compound  system  theory  remark  result
aqueous cleavage of the Si-N bond of Si(OSi(OH)3)(OH)2-NHSiH3 (a cluster model of nitride with silica on it) by water (helped by NH3)  with 3 extra explicit water molecules and 1 M etchant, via an associative route  ωB97M-V/C-PCM//B3LYP-D4  this method missed its lab check  Gibbs energy of the reactant complex relative to the separated reactants (25 °C) 9.6 kJ/mol; Gibbs energy of the first transition state relative to the separated reactants (Si-O forms and H transfer, 25 °C) 54.0 kJ/mol; Gibbs energy of the first intermediate relative to the separated reactants (adduct, 25 °C) 34.3 kJ/mol; Gibbs energy of the second transition state relative to the separated reactants (H transfer, 25 °C) 59.6 kJ/mol; Gibbs energy of the second intermediate relative to the separated reactants (adduct, 25 °C) 20.1 kJ/mol; Gibbs energy of the product complex relative to the separated reactants (25 °C) -13.5 kJ/mol
hydrolytic cleavage of the silicon–oxygen bond of the SiO2 model compound Si(OSiH3)2(OH)-OH by H2O in an aqueous medium  associative route in pure H₂O, 3 explicit waters in addition to the reactants  ωB97M-V/SMD//B3LYP-D4  this method missed its lab check  Gibbs energy of the reactant complex relative to the separated reactants (25 °C) 12.0 kJ/mol; Gibbs energy of the first transition state relative to the separated reactants (Si-O forms, 25 °C) 53.2 kJ/mol; Gibbs energy of the first intermediate relative to the separated reactants (adduct, 25 °C) 47.1 kJ/mol; Gibbs energy of the second intermediate relative to the separated reactants (adduct, 25 °C) 89.9 kJ/mol; Gibbs energy of the third intermediate relative to the separated reactants (adduct, 25 °C) 49.5 kJ/mol; Gibbs energy of the product complex relative to the separated reactants (25 °C) 11.7 kJ/mol
the aqueous cleavage of the Si-O bond of Si(OH)3-OGa(OH)2(H2O) (a cluster model of a silicate of Ga) by HF2⁻  3 further explicit waters, etchant at 1 mol/L, associative path  ωB97M-V/C-PCM//B3LYP-D4  this method missed its lab check; includes the metal's uptake of water; the metal may hold too few waters; forms with a further bridge, which can be much lower, were left out  Gibbs energy of the reactant complex relative to the separated reactants (25 °C) -14.2 kJ/mol
Ge–Ge bond scission by OH⁻ in water for the germanium model cluster Ge(GeH3)(OH)2–GeH3  1 extra explicit H2O, etchant concentration 1 mol/L, stepwise via adduct  ωB97M-V/C-PCM//B3LYP-D4  this method missed its lab check; with so few waters the separated reactants lie too high, so the etchant seems too reactive  Gibbs energy of the reactant complex relative to the separated reactants (25 °C) -23.3 kJ/mol; Gibbs energy of the first transition state relative to the separated reactants (Ge-O forms and H transfer, 25 °C) -2.9 kJ/mol; Gibbs energy of the first intermediate relative to the separated reactants (adduct, 25 °C) -14.1 kJ/mol; Gibbs energy of the second transition state relative to the separated reactants (Ge-Ge breaks, 25 °C) -2.9 kJ/mol; Gibbs energy of the second intermediate relative to the separated reactants (with the bond broken and a new group on the center, 25 °C) -6.3 kJ/mol; Gibbs energy of the third transition state relative to the separated reactants (H transfer, 25 °C) 21.4 kJ/mol
F⁻-induced Si–O bond scission of Si(OH)3-OH in water  no explicit water beyond the model, etchant concentration 1 mol·L⁻¹, associative mechanism  DLPNO-CCSD(T)/CBS//B3LYP-D4 plus ωB97M-V/SMD solvation  this method missed its lab check; with so few waters the separated reactants lie too high, so the etchant seems too reactive  Gibbs energy of the reactant complex relative to the separated reactants (25 °C) -39.8 kJ/mol; Gibbs energy of the first transition state relative to the separated reactants (Si-F forms, 25 °C) -24.0 kJ/mol; Gibbs energy of the intermediate relative to the separated reactants (adduct, 25 °C) -52.4 kJ/mol; Gibbs energy of the second transition state relative to the separated reactants (Si-O breaks and H transfer, 25 °C) 9.9 kJ/mol; Gibbs energy of the product complex relative to the separated reactants (25 °C) -47.7 kJ/mol
the aqueous cleavage of the Si-O bond of Si(OH)3-OH by HF2⁻  4 further explicit waters, etchant at 1 mol/L, associative path  ωB97M-V/C-PCM//B3LYP-D4  this method missed its lab check  Gibbs energy of the reactant complex relative to the separated reactants (25 °C) 1.7 kJ/mol; Gibbs energy of the first transition state relative to the separated reactants (Si-F forms and H transfer, 25 °C) 54.4 kJ/mol; Gibbs energy of the first intermediate relative to the separated reactants (adduct, 25 °C) 27.7 kJ/mol; Gibbs energy of the second intermediate relative to the separated reactants (adduct, 25 °C) 22.5 kJ/mol; Gibbs energy of the third transition state relative to the separated reactants (Si-O breaks, 25 °C) 21.6 kJ/mol; Gibbs energy of the product complex relative to the separated reactants (25 °C) -9.8 kJ/mol
Hf–N bond scission by HF(aq) in the HfF3-NH2 cluster model of an oxidized Hf nitride surface  3 additional explicit water molecules, 1 M etchant, pathway in which the metal first binds the incoming group  ωB97M-V/SMD//B3LYP-D4  this method missed its lab check; includes the metal's uptake of water; the metal may hold too few waters  Gibbs energy of the reactant complex relative to the separated reactants (25 °C) -158.9 kJ/mol; Gibbs energy of the first transition state relative to the separated reactants (Hf-F forms and H transfer, 25 °C) -116.6 kJ/mol; Gibbs energy of the intermediate relative to the separated reactants (with the bond whole and a new group other than water on the metal, 25 °C) -196.2 kJ/mol; Gibbs energy of the second transition state relative to the separated reactants (Hf-N breaks, 25 °C) -153.0 kJ/mol; Gibbs energy of the product complex relative to the separated reactants (25 °C) -206.1 kJ/mol
F⁻-promoted Si–O bond hydrolysis of the SiO2 cluster model Si(OSiH3)3-OH in water  with 3 extra explicit water molecules and 1 M etchant, via an associative route  LC-ωPBE-D3(BJ)/SMD//B3LYP-D4  this method missed its lab check  Gibbs energy of the reactant complex relative to the separated reactants (25 °C) 20.8 kJ/mol; Gibbs energy of the first transition state relative to the separated reactants (Si-O forms and 2 H transfers, 25 °C) 72.3 kJ/mol; Gibbs energy of the first intermediate relative to the separated reactants (adduct, 25 °C) 62.0 kJ/mol; Gibbs energy of the second transition state relative to the separated reactants (2 H transfers, 25 °C) 69.7 kJ/mol; Gibbs energy of the second intermediate relative to the separated reactants (adduct, 25 °C) 58.1 kJ/mol; Gibbs energy of the third transition state relative to the separated reactants (Si-O breaks, 25 °C) 60.7 kJ/mol
the aqueous cleavage of the Si-O bond of Si(CH2Cl)(CH3)2-OSiH3 (a cluster model of a silylated oxide or low-k film) by F⁻  3 further explicit waters, etchant at 1 mol/L, associative path  PBE0-D3(BJ)/SMD//B3LYP-D4  this method missed its lab check  Gibbs energy of the reactant complex relative to the separated reactants (25 °C) 34.2 kJ/mol; Gibbs energy of the first transition state relative to the separated reactants (Si-F forms, 25 °C) 89.4 kJ/mol; Gibbs energy of the intermediate relative to the separated reactants (adduct, 25 °C) 77.5 kJ/mol; Gibbs energy of the second transition state relative to the separated reactants (Si-O breaks, 25 °C) 87.5 kJ/mol; Gibbs energy of the product complex relative to the separated reactants (25 °C) 64.5 kJ/mol
wet-etch cleavage of the Si–O linkage of the Si cluster SiH2(SiH3)–OH by water in aqueous medium  associative route in pure H₂O, 3 explicit waters in addition to the reactants  LC-ωPBE-D3(BJ)/SMD//B3LYP-D4  this method missed its lab check  Gibbs energy of the reactant complex relative to the separated reactants (25 °C) 15.7 kJ/mol; Gibbs energy of the intermediate relative to the separated reactants (adduct, 25 °C) 92.8 kJ/mol; Gibbs energy of the product complex relative to the separated reactants (25 °C) 14.4 kJ/mol
In–As bond cleavage in In(OH)2(H2O)-AsH2 (a cluster model of InAs) by HF in aqueous solution  6 additional explicit water molecules, 1 M etchant, pathway in which the metal first binds the incoming group  r2SCAN-D4/SMD//B3LYP-D4  this method missed its lab check; includes the metal's uptake of water; the metal may hold too few waters  Gibbs energy of the reactant complex relative to the separated reactants (25 °C) -47.0 kJ/mol; Gibbs energy of the first transition state relative to the separated reactants (H transfer, 25 °C) 38.0 kJ/mol; Gibbs energy of the first intermediate relative to the separated reactants (with the bond whole and no new group other than water on the metal, 25 °C) 5.0 kJ/mol; Gibbs energy of the second transition state relative to the separated reactants (In-F forms, 25 °C) 24.5 kJ/mol; Gibbs energy of the second intermediate relative to the separated reactants (with the bond whole and a new group other than water on the metal, 25 °C) -10.4 kJ/mol; Gibbs energy of the third transition state relative to the separated reactants (In-As breaks, 25 °C) 5.7 kJ/mol
Al–As bond cleavage in Al(OH)2(H2O)-AsH2 (a cluster model of AlAs) by HBr in aqueous solution  1 M pre-complexed etchant, +3 explicit H2O, direct reaction, no adduct formed  ωB97M-V/C-PCM//B3LYP-D4  this method missed its lab check; includes the metal's uptake of water; the metal may hold too few waters  Gibbs energy of the reactant complex relative to the separated reactants (25 °C) -37.0 kJ/mol; Gibbs energy of the first transition state relative to the separated reactants (H transfer, 25 °C) 25.0 kJ/mol; Gibbs energy of the intermediate relative to the separated reactants (with the bond whole and no new group other than water on the metal, 25 °C) -68.2 kJ/mol; Gibbs energy of the second transition state relative to the separated reactants (Al-Br forms and Al-As breaks, 25 °C) -26.6 kJ/mol; Gibbs energy of the product complex relative to the separated reactants (25 °C) -84.1 kJ/mol